## Sr2HfNbSe6 in No. 123
vdW-DF results
remark: doubtful: it includes the strain energy of another functional's geometry
formation energy: -1.32 eV per atom